Simulation summary

zinc-blende ZnSe [F-43m, no. 216]
functional: PBEsol
cell length a: 5.638 Å
mass density: 5.350 g/cm^3
mean nearest-neighbour distance: 2.441 Å
experiment: a = 5.66 Å (cF8), density 5.27 g/cm³ (300 K)

Al2 Ga1 In2 N5 [I-4m2, no. 119]
functional: PBEsol
wavenumber of the lowest-lying optical phonon at the Brillouin zone centre (negative if imaginary): 84.68 1/cm

TiCr2 [Fd-3m], at 12 GPa
functional: r2SCAN+rVV10
density of electronic states g(E) within roughly 0.2 eV on either side of the Fermi level: 0.482 states/eV per atom

Mn1 Pt2 Zr1 [Pmmm, no. 47], -1% biaxial strain in the (001) plane
functional: PBEsol+DMFT
remark: not the ground state
max. long-lived d moment (PM state): 2.908 μ_B
maximum instantaneous local moment of a d shell: 3.227 μ_B